Relaxed structures from a DFT study of interstitial H in amorphous In-W oxide (In:W = 5:1)

They can include metastable forms and reference structures, such as a clean host or a free molecule. Learned potentials proposed many of the starting structures, and made any amorphous part.

A periodic cell (HIn50O105W10, charge -1), relaxed in HSE06:
166
Lattice="13.1715 0 0 0 13.1715 0 0 0 13.1715" pbc="T T T"
W 6.549 9.998 0.129
O 8.174 10.912 0.096
In 8.271 2.767 0.196
In 1.825 10.569 0.223
In 1.605 0.627 0.46
O 2.546 3.277 0.602
O 9.762 4.085 0.62
In 11.818 9.42 0.582
O 6.541 0.389 0.689
O 3.306 12.38 0.728
O 12.822 1.708 0.826
O 12.347 4.852 1.004
In 0.602 6.292 1.011
O 4.051 6.748 1.2
In 6.269 6.984 1.19
In 8.633 12.625 1.304
O 4.511 1.801 1.375
O 5.661 10.785 1.435
O 7.44 8.683 1.56
O 6.956 3.075 1.742
O 13.05 10.805 1.701
O 10.159 6.815 1.782
O 13.029 8.059 1.85
O 2.539 9.965 2.063
W 6.124 1.307 2.314
In 10.506 4.872 2.422
O 10.375 13.161 2.414
O 1.615 1.016 2.466
O 10.608 9.693 2.508
In 3.947 11.464 2.536
W 12.723 2.133 2.562
In 2.952 2.666 2.585
O 1.92 5.792 2.564
O 7.861 0.971 2.827
O 5.762 5.725 2.773
O 11.165 2.896 2.931
W 3.774 6.012 2.895
O 8.001 11.43 2.88
In 11.629 11.664 2.958
O 0.772 3.355 3.14
In 8.586 9.468 3.196
O 5.434 12.995 3.19
In 11.385 7.798 3.256
In 0.897 9.706 3.285
O 12.614 0.804 3.731
In 6.862 4.173 3.656
O 3.719 4.323 3.706
O 5.601 2.404 3.769
O 8.718 5.06 3.784
O 11.803 5.818 3.791
O 3.832 7.21 4.077
In 9.562 0.695 4.218
In 0.517 5.162 4.234
O 4.8 10.31 4.201
O 9.431 7.621 4.27
O 0.219 11.533 4.323
O 3.037 12.028 4.395
O 3.105 1.944 4.538
In 6.62 11.66 4.458
In 1.476 0.184 4.559
O 12.57 8.922 4.695
O 1.133 7.062 4.758
O 10.576 11.768 4.84
O 2.206 9.516 5.133
O 7.868 10.014 5.144
O 8.688 2.482 5.256
H 9.304 3.223 5.393
W 9.143 6.193 5.415
W 4.438 2.804 5.5
O 7.996 13.064 5.481
O 5.752 4.046 5.551
W 3.596 10.526 5.607
O 10.188 4.804 5.935
In 12.108 10.752 5.862
O 7.47 5.949 6.002
O 0.268 4.321 6.074
O 0.85 1.29 6.195
W 0.578 7.904 6.241
O 5.101 1.394 6.269
In 9.023 11.413 6.264
O 5.432 11.525 6.276
In 11.901 1.099 6.378
O 9.624 7.196 6.831
O 4.257 9.209 6.81
O 3.372 3.409 6.874
O 12.445 6.915 6.861
O 0.284 9.606 7.008
O 2.89 11.644 6.969
In 8.347 1.456 7.083
In 11.808 4.838 7.26
O 1.902 7.485 7.317
O 10.514 10.271 7.271
O 12.546 12.296 7.333
In 1.236 2.986 7.386
In 4.864 12.972 7.657
In 5.993 9.89 7.759
In 6.682 5.975 7.919
O 9.432 12.983 7.902
O 12.233 2.777 7.966
O 4.662 6.17 8.036
In 9.139 8.827 7.979
O 7.913 10.613 7.978
O 6.703 0.745 8.226
O 7.143 8.049 8.22
In 1.07 11.122 8.22
In 3.532 7.915 8.513
O 8.38 2.966 8.576
In 3.787 4.466 8.828
O 1.756 4.574 8.758
In 11.039 11.807 8.786
O 3.717 1.076 8.92
O 10.786 5.362 8.938
O 5.526 11.561 9.1
O 2.367 9.816 9.291
In 7.667 12.257 9.282
O 1.276 1.916 9.456
O 5.595 3.855 9.57
O 5.058 8.967 9.558
O 12.614 10.643 9.658
O 1.462 12.536 9.703
In 6.793 2.19 9.827
O 7.665 5.845 9.775
O 9.844 8.59 9.857
In 12.395 2.283 9.989
In 9.31 4.257 9.953
W 2.495 0.698 10.17
O 2.616 7.131 10.235
In 11.068 7.018 10.261
O 13.065 7.106 10.315
O 9.489 11.653 10.314
O 11.694 0.233 10.41
In 6.69 7.86 10.37
In 4.1 10.574 10.505
In 1.223 5.45 10.627
O 7.726 0.57 10.731
In 1.163 8.716 10.662
O 10.521 2.686 10.973
O 3.638 12.565 11.034
O 3.146 4.031 11.083
O 5.211 6.595 11.123
In 9.76 0.587 11.224
O 13.016 3.934 11.155
O 7.757 3.401 11.43
In 6.398 4.969 11.383
O 10.224 5.573 11.53
In 12.547 11.611 11.473
In 9.519 9.942 11.576
O 7.608 9.091 11.682
O 4.915 1.812 11.771
O 2.352 1.524 11.87
O 2.971 9.422 11.984
O 5.664 11.065 12.03
In 3.629 7.382 12.23
O 0.249 9.618 12.294
W 3.804 3.124 12.463
In 11.441 4.049 12.494
O 1.749 6.408 12.536
O 10.562 8.277 12.461
O 0.943 12.271 12.534
O 10.955 11.071 12.661
In 4.925 13.012 12.667
O 5.052 4.272 12.95
O 7.444 6.072 12.961
O 5.487 8.505 13.027
In 9.384 6.677 13.114
O 9.252 0.962 13.166

A periodic cell (HIn50O105W10, charge -1), relaxed in r2SCAN:
166
Lattice="13.1715 0 0 0 13.1715 0 0 0 13.1715" pbc="T T T"
In 8.279 2.792 0.148
W 6.522 10.017 0.11
O 8.205 10.864 0.095
In 1.792 10.576 0.216
In 1.671 0.598 0.473
O 9.706 4.177 0.609
In 11.782 9.463 0.613
O 6.675 0.355 0.705
O 2.706 3.461 0.662
O 3.298 12.271 0.681
O 12.897 1.729 0.802
O 4.49 1.648 0.972
O 12.31 4.865 1.016
In 0.524 6.345 1.007
O 4.022 6.73 1.15
In 6.241 7.023 1.204
In 8.712 12.572 1.159
O 5.7 10.809 1.474
O 6.867 3.083 1.619
O 7.429 8.715 1.58
O 13.078 10.859 1.681
O 10.14 6.831 1.826
O 12.98 8.111 1.891
O 2.511 9.881 2.051
W 6.061 1.288 2.237
O 10.336 0.006 2.338
O 1.736 1.016 2.468
W 12.712 2.127 2.541
In 10.486 4.865 2.467
O 1.852 5.87 2.546
O 10.599 9.747 2.534
In 3.901 11.398 2.508
In 2.992 2.722 2.593
O 11.112 2.839 2.759
O 5.695 5.78 2.79
W 3.696 6.095 2.903
O 8.068 11.622 2.939
In 11.684 11.755 2.951
O 7.647 1.233 3.105
O 0.763 3.363 3.105
O 5.367 12.989 3.11
In 8.576 9.537 3.184
In 11.329 7.794 3.317
In 0.86 9.667 3.288
O 5.082 2.477 3.376
In 6.81 4.178 3.46
O 12.629 0.68 3.604
O 8.684 4.975 3.774
O 11.836 5.801 3.789
O 3.594 4.492 3.853
O 3.763 7.388 3.997
In 9.345 0.402 4.136
O 4.769 10.278 4.183
In 0.557 5.153 4.252
O 9.371 7.574 4.308
O 0.219 11.521 4.352
In 6.521 11.643 4.449
O 3.033 12.025 4.386
In 1.488 0.211 4.583
O 2.877 2.086 4.614
O 12.487 8.956 4.72
O 1.076 7.116 4.758
O 10.505 11.825 4.829
O 2.136 9.521 5.148
O 7.818 10.019 5.108
H 12.187 2.597 5.179
O 5.943 3.714 5.335
W 4.386 2.758 5.449
W 9.085 6.122 5.453
O 7.79 13.017 5.539
W 3.551 10.52 5.604
O 9.925 1.581 5.756
O 10.228 4.824 5.917
In 12.043 10.8 5.858
O 4.968 1.225 6.053
O 7.419 5.779 6.069
O 0.469 4.463 6.177
W 0.51 7.947 6.253
In 8.934 11.408 6.308
O 5.378 11.47 6.291
O 1.039 1.156 6.392
In 12.011 1.283 6.369
O 4.194 9.181 6.802
O 3.535 3.432 6.918
O 12.352 6.963 6.856
O 9.54 7.136 6.883
O 0.227 9.674 7.023
O 2.853 11.65 6.972
In 8.387 1.432 7.123
In 11.863 4.831 7.216
O 10.461 10.258 7.25
O 12.361 12.457 7.251
In 1.332 2.978 7.401
O 1.817 7.513 7.358
In 4.825 12.976 7.635
In 5.941 9.851 7.758
O 12.272 2.775 7.979
In 6.661 5.825 8.015
O 4.637 6.219 7.987
In 9.086 8.794 7.977
O 7.856 10.573 8.011
O 9.323 12.906 7.981
O 6.636 0.792 8.206
O 7.086 7.993 8.199
In 1.061 11.165 8.213
In 3.499 7.927 8.499
O 8.35 2.964 8.575
O 1.767 4.564 8.78
In 10.982 11.82 8.778
O 3.726 1.145 8.9
In 3.795 4.563 8.903
O 10.835 5.321 8.918
O 5.478 11.573 9.1
O 2.341 9.827 9.293
In 7.597 12.245 9.309
O 5.726 4.029 9.39
O 1.292 1.981 9.554
O 5.024 8.982 9.577
O 12.599 10.715 9.612
O 1.508 12.59 9.652
In 6.697 2.202 9.845
O 7.762 5.903 9.834
In 9.326 4.253 9.924
O 9.84 8.607 9.854
In 12.402 2.292 10.01
W 2.534 0.749 10.184
In 11.058 7.009 10.206
O 2.627 7.097 10.23
O 13.062 7.109 10.256
In 6.685 7.878 10.336
O 9.452 11.653 10.35
O 11.678 0.247 10.38
In 4.064 10.596 10.516
In 1.207 5.448 10.641
O 7.678 0.574 10.748
In 1.158 8.701 10.679
O 10.516 2.697 10.974
O 3.653 12.598 11.044
O 3.236 4.075 11.106
O 5.212 6.593 11.108
In 9.731 0.605 11.169
O 13.027 3.933 11.194
O 7.773 3.405 11.387
In 6.48 5.027 11.4
O 10.241 5.584 11.515
In 12.518 11.642 11.47
O 5.042 1.877 11.555
In 9.513 9.935 11.583
O 7.575 9.109 11.673
O 2.461 1.569 11.935
O 2.943 9.415 11.978
O 5.664 11.128 12.046
In 3.613 7.366 12.227
O 0.193 9.65 12.273
W 3.911 3.121 12.483
In 11.425 4.053 12.506
O 1.665 6.493 12.519
O 10.557 8.295 12.487
O 0.963 12.313 12.46
O 10.92 11.137 12.699
In 4.932 13.119 12.662
O 5.195 4.252 12.942
O 7.447 6.106 13.002
O 5.447 8.536 13.033
O 9.307 1.01 13.139
In 9.412 6.653 13.135

A periodic cell (HIn50O105W10, charge -1), relaxed in HSE06:
166
Lattice="13.1715 0 0 0 13.1715 0 0 0 13.1715" pbc="T T T"
W 6.53 10.025 0.125
O 8.197 10.876 0.108
In 8.292 2.809 0.157
In 1.794 10.576 0.213
In 1.648 0.583 0.472
O 9.732 4.17 0.604
In 11.779 9.485 0.603
O 6.639 0.34 0.714
O 2.727 3.45 0.656
O 3.274 12.266 0.713
O 12.906 1.722 0.811
O 4.487 1.643 0.996
O 12.315 4.932 0.964
In 0.537 6.385 1.008
O 4.055 6.728 1.142
In 6.284 7.029 1.206
In 8.676 12.588 1.173
O 5.673 10.779 1.473
O 6.889 3.06 1.636
O 7.435 8.732 1.588
O 13.042 10.879 1.68
O 10.123 6.83 1.822
O 12.969 8.136 1.879
O 2.472 9.908 2.061
W 6.059 1.265 2.247
O 10.303 0 2.352
O 1.707 1.028 2.462
W 12.745 2.138 2.541
In 10.494 4.883 2.454
O 1.871 5.907 2.535
O 10.588 9.746 2.53
In 3.886 11.385 2.53
In 3.014 2.694 2.57
O 11.172 2.882 2.742
O 5.718 5.777 2.761
W 3.716 6.087 2.883
O 8.034 11.623 2.934
In 11.649 11.756 2.947
O 7.635 1.205 3.1
O 0.778 3.38 3.103
O 5.358 12.977 3.111
In 8.574 9.565 3.177
In 11.325 7.806 3.295
In 0.826 9.707 3.283
O 5.094 2.451 3.378
In 6.826 4.185 3.447
O 12.619 0.729 3.636
O 11.864 5.824 3.739
O 3.616 4.479 3.788
O 8.686 4.989 3.78
O 3.806 7.347 3.996
In 9.315 0.375 4.149
In 0.558 5.167 4.236
O 4.754 10.293 4.202
O 9.379 7.574 4.299
O 0.184 11.542 4.336
O 3.01 12.018 4.408
In 6.502 11.628 4.462
In 1.478 0.211 4.582
O 2.908 2.075 4.588
O 12.497 8.96 4.714
O 1.09 7.103 4.794
O 10.464 11.783 4.8
O 2.138 9.516 5.138
O 7.807 10.02 5.089
H 12.113 2.698 5.234
O 5.951 3.697 5.303
W 4.406 2.74 5.425
W 9.076 6.152 5.446
O 7.769 12.988 5.542
W 3.533 10.507 5.623
O 9.869 1.583 5.738
O 10.248 4.891 5.895
In 12.03 10.852 5.864
O 4.969 1.231 6.072
O 7.42 5.784 6.07
O 0.466 4.494 6.164
W 0.498 7.968 6.24
O 1.019 1.202 6.347
In 11.98 1.334 6.342
In 8.915 11.39 6.303
O 5.346 11.474 6.309
O 4.196 9.176 6.81
O 3.548 3.441 6.87
O 12.36 6.984 6.859
O 9.494 7.18 6.865
O 0.206 9.712 6.991
O 2.816 11.586 6.989
In 8.375 1.426 7.13
In 11.864 4.834 7.2
O 12.227 12.559 7.175
In 1.328 2.997 7.349
O 10.449 10.282 7.251
O 1.794 7.588 7.369
In 4.857 12.979 7.657
In 5.924 9.859 7.782
O 12.308 2.803 7.987
In 6.676 5.899 8.002
O 4.649 6.201 8.005
In 9.098 8.819 8.004
O 7.841 10.567 8.002
O 9.277 12.899 7.973
O 6.635 0.802 8.219
O 7.093 8.021 8.24
In 1.11 11.023 8.29
In 3.495 7.896 8.511
O 8.368 2.945 8.588
O 1.811 4.487 8.781
In 10.972 11.885 8.75
O 3.712 1.11 8.913
In 3.828 4.517 8.878
O 10.82 5.313 8.89
O 5.491 11.567 9.116
In 7.61 12.242 9.309
O 5.716 3.994 9.443
O 2.341 9.736 9.385
O 1.271 1.919 9.642
O 5.012 8.972 9.581
O 12.569 10.785 9.568
O 1.55 12.549 9.608
O 7.749 5.891 9.816
In 6.727 2.201 9.857
In 9.324 4.252 9.919
O 9.882 8.585 9.854
In 12.394 2.301 10.008
W 2.529 0.71 10.188
O 2.669 7.015 10.235
In 11.088 6.982 10.162
O 13.086 7.056 10.257
O 9.457 11.65 10.335
O 11.661 0.268 10.389
In 6.683 7.892 10.362
In 1.241 5.399 10.636
In 4.078 10.569 10.55
O 7.712 0.579 10.724
In 1.219 8.567 10.806
O 10.525 2.716 10.977
O 3.221 4.039 11.123
O 5.245 6.6 11.131
O 3.634 12.554 11.066
In 9.736 0.613 11.185
O 13.028 3.939 11.181
O 7.79 3.414 11.399
In 6.491 5.022 11.394
In 12.524 11.636 11.441
O 10.249 5.604 11.497
O 5.041 1.841 11.576
In 9.524 9.938 11.564
O 7.582 9.147 11.654
O 2.497 1.519 11.959
O 2.974 9.377 12.026
O 5.657 11.125 12.071
In 3.657 7.34 12.252
O 0.209 9.649 12.266
W 3.917 3.092 12.478
In 11.432 4.088 12.486
O 1.65 6.582 12.502
O 10.542 8.324 12.512
O 0.954 12.299 12.455
O 10.938 11.128 12.656
In 4.89 13.106 12.683
O 5.204 4.218 12.909
O 7.472 6.119 12.992
O 5.497 8.529 13.031
O 9.268 1.006 13.139
In 9.433 6.666 13.121

A periodic cell (HIn50O105W10, charge -1), relaxed in r2SCAN:
166
Lattice="13.1715 0 0 0 13.1715 0 0 0 13.1715" pbc="T T T"
O 9.229 1.05 0.031
W 6.648 10.133 0.047
In 8.229 2.846 0.223
In 1.761 10.596 0.243
In 6.169 7.174 0.479
In 1.634 0.803 0.554
O 2.496 2.996 0.558
O 9.764 4.175 0.591
In 11.784 9.288 0.569
O 6.441 0.716 0.829
O 3.355 12.718 0.814
O 12.832 1.785 0.88
O 4.002 7.02 0.949
O 5.643 11.217 1.095
O 12.425 4.586 1.2
In 0.687 6.073 1.234
O 7.371 8.926 1.313
In 8.523 12.734 1.323
O 10.572 6.752 1.629
O 6.895 3.268 1.748
O 13.04 10.644 1.688
O 13.155 7.908 2.035
O 2.604 10.122 2.042
O 4.469 2.2 2.121
O 2.413 5.271 2.313
O 10.341 13.043 2.323
O 5.978 6.352 2.37
W 6.115 1.555 2.475
In 10.554 4.82 2.482
O 10.577 9.691 2.482
In 3.98 11.671 2.524
O 1.584 1.205 2.637
W 12.609 2.194 2.635
In 2.634 3.125 2.742
W 4.014 6.252 2.654
O 7.873 11.439 2.845
O 7.946 1.161 2.917
O 10.931 2.775 2.917
In 11.621 11.599 2.915
In 0.947 9.572 3.232
O 5.495 0.001 3.319
In 11.293 7.79 3.318
In 8.535 9.525 3.256
O 0.507 3.428 3.383
In 6.739 4.647 3.436
O 8.725 4.991 3.565
O 12.447 0.771 3.73
O 4.602 4.86 3.726
O 3.563 7.484 3.756
O 9.2 7.716 4.028
In 9.619 0.691 4.107
O 4.797 10.417 4.107
O 6.03 2.696 4.24
O 11.042 5.923 4.289
O 0.176 11.436 4.271
O 3.016 12.14 4.395
In 1.293 0.108 4.499
In 6.62 11.787 4.528
O 3.232 2.715 4.66
O 0.904 6.876 4.773
O 12.47 8.862 4.756
O 10.607 11.899 4.9
O 2.193 9.549 5.01
H 0.184 4.027 5.188
W 9.232 6.109 5.2
O 7.871 10.15 5.249
O 8.011 0.01 5.543
O 7.376 5.884 5.519
W 3.574 10.552 5.535
W 4.722 2.81 5.711
In 2.66 5.707 5.734
O 10.181 1.79 5.754
In 12.087 10.71 5.863
O 5.049 1.14 6.128
O 0.684 1.245 6.122
O 0.272 4.276 6.126
O 9.828 4.66 6.13
W 0.346 7.781 6.208
O 5.409 11.486 6.269
In 9.037 11.523 6.382
O 5.774 3.975 6.639
O 9.523 7.229 6.595
In 11.826 0.918 6.715
O 4.203 9.174 6.707
O 2.842 11.621 6.924
O 12.282 6.796 6.981
O 0.248 9.521 7.013
In 11.623 4.678 7.148
In 8.546 1.382 7.159
O 3.409 3.033 7.174
O 1.839 7.389 7.189
O 10.494 10.231 7.279
In 1.265 2.83 7.418
O 12.61 12.182 7.385
In 6.596 5.858 7.519
In 5.986 9.846 7.642
In 4.884 12.947 7.671
O 10.006 13.096 7.732
In 9.043 8.794 7.828
O 12.132 2.658 7.974
O 7.07 7.981 7.966
O 7.873 10.679 8.108
O 4.611 6.152 8.151
In 1.12 11.052 8.17
O 6.812 0.552 8.299
In 3.449 7.917 8.466
O 8.394 2.857 8.612
O 1.665 4.566 8.672
In 3.75 4.35 8.806
O 10.709 5.278 8.879
In 11.058 11.644 8.879
O 3.714 0.924 9.007
O 5.32 11.439 9.03
O 2.378 9.729 9.218
O 1.202 1.718 9.303
O 5.067 8.87 9.511
O 7.476 5.772 9.563
O 12.63 10.453 9.736
In 6.791 2.097 9.803
O 5.405 3.627 9.842
O 9.67 8.484 9.763
In 7.274 11.978 9.785
O 1.335 12.353 9.819
In 12.404 2.172 10.014
In 9.316 4.179 9.973
In 10.998 6.964 10.142
W 2.432 0.534 10.205
O 2.519 7.115 10.208
O 12.997 7.093 10.211
In 6.747 7.778 10.189
O 9.397 11.658 10.293
O 11.68 0.114 10.45
In 0.976 8.787 10.548
In 1.124 5.426 10.569
In 4.134 10.477 10.551
O 7.611 0.536 10.907
O 10.528 2.58 10.999
O 2.979 4.087 10.997
O 3.535 12.466 11.147
O 13.041 3.817 11.181
In 9.708 0.517 11.266
In 6.339 4.924 11.264
O 7.761 3.394 11.406
O 10.351 5.457 11.473
O 5.323 6.715 11.477
In 9.534 9.889 11.514
In 12.599 11.601 11.528
O 7.556 9.164 11.558
O 5.931 11.329 11.649
O 2.195 1.533 11.734
O 4.779 1.781 11.936
O 2.839 9.474 11.922
In 3.397 7.406 12.114
O 0.217 9.582 12.327
W 3.686 3.162 12.361
O 10.54 8.203 12.377
In 11.507 3.908 12.561
O 1.59 6.302 12.577
O 10.958 10.985 12.63
O 7.585 6.054 12.727
O 0.893 12.355 12.713
In 5.014 12.947 12.693
O 5.312 8.946 12.784
O 4.895 4.321 12.938
In 9.528 6.482 13.101
O 8.211 11.164 13.061

A periodic cell (HIn50O105W10, charge -1), relaxed in HSE06:
166
Lattice="13.1715 0 0 0 13.1715 0 0 0 13.1715" pbc="T T T"
O 9.199 1.025 0.028
W 6.644 10.143 0.037
In 8.264 2.844 0.205
In 1.742 10.572 0.236
In 6.178 7.188 0.453
In 1.633 0.788 0.556
O 2.54 2.954 0.555
O 9.775 4.178 0.585
In 11.763 9.309 0.564
O 6.411 0.682 0.845
O 3.356 12.729 0.838
O 12.851 1.787 0.896
O 4.033 7.017 0.933
O 5.615 11.18 1.088
O 12.423 4.647 1.177
In 0.71 6.086 1.235
O 7.357 8.939 1.287
In 8.519 12.72 1.335
O 10.51 6.75 1.644
O 6.929 3.222 1.728
O 13.001 10.63 1.696
O 13.149 7.897 2.042
O 2.559 10.138 2.04
O 4.5 2.216 2.155
O 2.453 5.26 2.295
O 6 6.318 2.307
O 10.319 13.025 2.352
W 6.118 1.521 2.471
In 10.534 4.835 2.49
O 10.556 9.685 2.491
In 3.956 11.656 2.534
O 1.585 1.196 2.645
W 12.624 2.19 2.642
W 4.043 6.243 2.634
In 2.634 3.102 2.732
O 7.853 11.429 2.847
O 7.931 1.14 2.938
O 10.97 2.808 2.895
In 11.595 11.579 2.927
In 0.918 9.572 3.23
In 11.275 7.79 3.307
In 8.525 9.53 3.27
O 5.49 13.17 3.33
O 0.52 3.426 3.367
In 6.759 4.617 3.363
O 8.71 5.001 3.6
O 12.451 0.777 3.73
O 4.665 4.911 3.737
O 3.599 7.487 3.707
O 9.18 7.727 4.037
In 9.588 0.639 4.135
O 4.785 10.444 4.116
O 6.044 2.703 4.248
O 11.021 5.946 4.279
O 0.142 11.426 4.271
O 2.991 12.137 4.392
In 1.27 0.086 4.507
In 6.599 11.774 4.534
O 3.257 2.814 4.656
O 0.91 6.869 4.793
O 12.465 8.843 4.756
O 10.581 11.854 4.898
O 2.202 9.545 4.979
H 0.198 4.007 5.204
W 9.226 6.142 5.221
O 7.85 10.163 5.245
W 3.55 10.549 5.543
O 7.404 5.933 5.589
O 8.004 13.161 5.566
W 4.746 2.84 5.693
In 2.728 5.752 5.734
O 10.187 1.749 5.754
In 12.066 10.689 5.866
O 0.684 1.236 6.129
O 5.021 1.175 6.137
O 0.256 4.238 6.145
O 9.841 4.698 6.13
W 0.338 7.765 6.21
O 5.379 11.503 6.28
In 9.022 11.505 6.389
O 5.757 4.004 6.633
O 9.547 7.27 6.592
In 11.838 0.915 6.733
O 4.202 9.188 6.705
O 2.778 11.575 6.898
O 12.297 6.77 6.987
O 0.225 9.509 7.002
In 11.621 4.655 7.144
In 8.575 1.368 7.173
O 3.41 3.058 7.165
O 1.825 7.417 7.197
O 10.474 10.233 7.287
In 1.288 2.827 7.42
O 12.594 12.166 7.374
In 6.581 5.903 7.538
In 5.971 9.866 7.653
In 4.944 12.977 7.676
O 10.014 13.085 7.733
In 9.037 8.797 7.859
O 12.127 2.64 7.991
O 7.063 8.021 7.995
O 7.863 10.688 8.11
O 4.596 6.165 8.155
In 1.088 11.027 8.175
O 6.832 0.579 8.296
In 3.428 7.924 8.476
O 8.432 2.85 8.617
O 1.687 4.553 8.696
In 3.766 4.345 8.794
O 10.717 5.245 8.88
In 11.052 11.638 8.875
O 3.704 0.887 8.997
O 5.338 11.459 9.039
O 2.35 9.727 9.235
O 1.208 1.722 9.311
O 5.036 8.887 9.505
O 7.438 5.812 9.556
O 12.622 10.478 9.743
In 6.824 2.115 9.794
O 5.419 3.619 9.837
O 9.749 8.489 9.755
In 7.288 11.978 9.797
O 1.334 12.365 9.79
In 12.416 2.179 10.025
In 9.354 4.146 9.991
In 11.018 6.933 10.101
W 2.428 0.526 10.191
O 2.512 7.124 10.217
O 13.003 7.085 10.237
In 6.699 7.796 10.208
O 9.406 11.65 10.291
O 11.682 0.127 10.466
In 1.141 5.423 10.571
In 0.977 8.776 10.565
In 4.125 10.486 10.551
O 7.66 0.55 10.861
O 10.55 2.583 11.027
O 2.992 4.059 11.005
O 3.508 12.45 11.143
O 13.038 3.833 11.174
In 6.35 4.933 11.243
In 9.726 0.51 11.275
O 7.781 3.415 11.401
O 10.362 5.472 11.467
O 5.304 6.7 11.467
O 7.559 9.204 11.512
In 9.544 9.877 11.497
In 12.593 11.61 11.53
O 2.197 1.505 11.728
O 5.92 11.354 11.654
O 4.778 1.746 11.916
O 2.842 9.468 11.931
In 3.396 7.403 12.116
W 3.704 3.131 12.347
O 0.208 9.579 12.324
O 10.518 8.226 12.417
In 11.526 3.95 12.563
O 1.604 6.302 12.581
O 10.954 10.988 12.609
O 7.596 6.106 12.673
O 5.343 8.947 12.731
O 0.883 12.335 12.734
In 4.977 12.932 12.698
O 4.92 4.272 12.908
In 9.531 6.493 13.088
O 8.194 11.171 13.065

A periodic cell (In50O105W10), relaxed in r2SCAN:
165
Lattice="13.1715 0 0 0 13.1715 0 0 0 13.1715" pbc="T T T"
W 6.553 10.071 0.021
In 8.207 2.864 0.211
In 1.738 10.572 0.177
In 1.595 0.757 0.541
In 11.753 9.294 0.532
O 2.476 2.92 0.553
O 9.718 4.186 0.587
O 6.411 0.702 0.788
O 3.406 12.827 0.774
O 12.8 1.648 0.928
In 6.172 7.108 0.931
O 4.09 6.758 0.964
O 12.369 4.645 1.114
O 5.622 11.152 1.127
In 0.627 6.102 1.184
In 8.605 12.64 1.271
O 7.311 8.861 1.445
O 10.459 6.765 1.637
O 13.019 10.624 1.652
O 6.888 3.302 1.792
O 13.08 7.916 1.955
O 2.571 10.32 1.994
O 4.476 2.246 2.144
O 2.349 5.204 2.335
O 10.378 13.07 2.305
W 6.135 1.555 2.369
In 10.592 4.826 2.449
O 10.539 9.695 2.462
In 3.964 11.782 2.509
O 1.579 1.071 2.678
W 12.551 2.101 2.665
In 2.562 2.972 2.687
O 5.654 6.244 2.814
W 3.644 6.422 2.819
O 10.901 2.765 2.88
O 7.93 11.503 2.864
In 11.62 11.565 2.902
O 7.887 1.227 2.969
O 2.77 7.886 3.023
O 0.476 3.371 3.244
In 1.006 9.521 3.158
In 8.494 9.51 3.231
O 5.483 0.07 3.333
In 11.266 7.809 3.282
In 6.814 4.686 3.55
O 8.779 5.022 3.55
O 12.415 0.755 3.871
In 9.586 0.63 4.098
O 9.219 7.738 4.114
O 4.772 10.435 4.072
O 5.838 2.98 4.282
O 11.07 5.946 4.265
O 0.166 11.369 4.257
O 3.013 12.153 4.41
In 6.593 11.798 4.489
In 1.243 0.029 4.567
O 3.135 3.335 4.619
O 3.833 5.844 4.568
O 0.882 6.714 4.687
O 12.56 8.788 4.701
O 10.596 11.825 4.859
O 2.188 9.531 5.017
W 9.315 6.082 5.215
O 7.801 10.14 5.203
W 3.56 10.564 5.51
O 7.989 13.168 5.524
In 2.113 5.17 5.608
O 7.431 5.755 5.553
O 10.171 1.744 5.729
W 4.643 3.007 5.747
In 12.088 10.61 5.829
O 4.577 1.308 6.138
O 9.958 4.635 6.104
W 0.449 7.724 6.138
O 0.751 1.183 6.219
O 0.393 4.24 6.23
O 5.379 11.541 6.235
In 9.031 11.482 6.312
In 11.839 0.894 6.669
O 9.531 7.153 6.661
O 4.212 9.188 6.672
O 5.799 3.862 6.819
O 12.362 6.816 6.946
O 2.821 11.613 6.925
O 3.231 3.68 6.98
O 1.978 7.153 7.002
O 0.325 9.411 6.99
In 8.554 1.385 7.133
In 11.744 4.68 7.156
O 10.488 10.181 7.225
O 12.577 12.117 7.309
In 1.189 2.817 7.536
In 6.638 5.853 7.546
In 5.977 9.856 7.598
In 4.804 12.981 7.618
O 9.962 13.049 7.702
In 9.04 8.768 7.822
O 12.08 2.611 7.969
O 7.072 7.98 7.965
O 7.871 10.676 8.027
O 4.643 6.186 8.08
In 1.082 11.036 8.149
O 6.734 0.628 8.195
In 3.436 7.895 8.399
O 8.367 2.849 8.594
O 1.628 4.542 8.832
In 11.021 11.615 8.84
O 3.614 1.012 8.909
In 3.71 4.53 8.928
O 10.772 5.264 8.882
O 5.335 11.492 9.002
O 2.347 9.698 9.175
O 1.117 1.718 9.355
O 5.045 8.908 9.432
O 7.521 5.749 9.573
In 7.307 12.056 9.585
O 12.604 10.468 9.682
In 6.725 2.141 9.766
O 9.688 8.53 9.753
O 1.321 12.352 9.778
O 5.356 3.674 9.857
In 9.264 4.224 9.907
In 12.314 2.176 10.026
In 10.97 6.976 10.141
W 2.403 0.544 10.168
O 2.527 7.1 10.188
In 6.679 7.773 10.164
O 12.967 7.085 10.275
O 9.343 11.661 10.267
O 11.621 0.118 10.429
In 4.081 10.473 10.457
In 1.021 8.731 10.56
In 1.082 5.428 10.657
O 7.533 0.527 10.834
O 10.44 2.597 10.982
O 3.559 12.47 11.03
O 2.964 4.104 11.086
In 9.645 0.533 11.218
O 12.974 3.81 11.205
O 5.226 6.639 11.207
In 6.326 4.939 11.333
O 7.718 3.392 11.406
O 10.209 5.503 11.456
In 9.469 9.895 11.512
In 12.568 11.599 11.483
O 7.504 9.108 11.564
O 2.207 1.503 11.717
O 5.834 11.206 11.719
O 4.792 1.751 11.852
O 2.877 9.439 11.906
In 3.489 7.363 12.14
O 0.195 9.583 12.274
W 3.693 3.111 12.37
O 10.476 8.213 12.381
In 11.403 3.973 12.508
O 1.614 6.347 12.587
O 10.926 11.002 12.595
O 0.915 12.335 12.627
In 4.989 12.935 12.6
O 7.434 6.024 12.942
O 5.335 8.734 12.916
O 4.924 4.226 12.96
In 9.412 6.53 13.103
O 8.196 11.002 13.141
O 9.135 1.016 13.168
